With AM05, we obtain for ordered Ca3Sn0.5Si0.5O (Fm-3m) a mixing enthalpy with respect to Imma Ca3SiO and Imma Ca3SnO of 6.283 meV per atom.